{"formula": "Al3InO4", "sg": "Amm2", "xc": "r²SCAN", "V/N [Å³ per atom]": 14.0}
{"formula": "Mg3ZnO4", "sg": "P3m1", "case": "-1% [0001] uniaxial strain", "xc": "r²SCAN", "V/N [Å³ per atom]": 11.8}
{"formula": "RbK3Na4S4", "sg": "I4mm", "xc": "r²SCAN", "formation enthalpy [eV per atom]": -1.30}
{"formula": "Zr4PdAu", "sg": "P4/mmm", "xc": "r²SCAN+SOC", "formation enthalpy [eV per atom]": -0.49}